Cs2GdAgCl6 (Fm-3m): calculated and measured properties

### Lattice constant a
| source | value | notes |
|---|---|---|
| PBEsol | 10.62 Å | calculated |
| PBE+U | 10.91 Å | calculated |
| expt. | 10.758 Å | elpasolite (cubic K2NaAlF6 type), powder X-ray diffraction |